Simulation summary

We ran r²SCAN on CaBe₄CN₂ (No. 166) and found that its atomic volume is 8.2 Å^3/atom.

When Ti₂TaN₂ (No. 12) is calculated with r²SCAN, the atomic volume is 11.5 Å^3/atom.